Calculated properties

Pb2MgS3 (P-3m1)
functional: DFT-PBEsol
enthalpy of formation: -0.82 eV per atom